{"formula": "ZrWCo4Ga2", "sg": "R-3m", "xc": "r2SCAN meta-GGA", "energy of formation [eV per atom]": -0.27}